Formula & Symmetry & System & Method & Result \\
\hline
SrHfO3 & P4/mbm & uniaxial [110] strain of +1.5% & PBEsol & average volume per atom 13.6 Å³/atom \\
GaAl & C2/m & - & r²SCAN & shortest Al–neighbor distance in the first coordination shell 2.799 Å; maximum distance from Al to its first-shell neighbors 2.981 Å \\
NbW2 & P-3m1 & - & revPBE & average volume per atom 16.8 Å³/atom \\
CuPt-ordered In2PAs & - & -2% (0001) biaxial strain & GFN1-xTB (tight binding) & lowest ω_opt(Γ) (< 0 if imaginary) 24.96 cm⁻¹ \\